defect chalcopyrite zinc gallium selenide [I-4], temperature: 300, bands: hse06, carriers: holes, doping: 19 by AMSET (r2SCAN's bands fitted to HSE06's, with spin-orbit coupling) => Fröhlich scattering rate for holes in the pristine material at 300 K 59.0 per ps, Seebeck coefficient calculated with AMSET at 300 K and a hole concentration of 10¹⁹ cm⁻³ 325 μV K⁻¹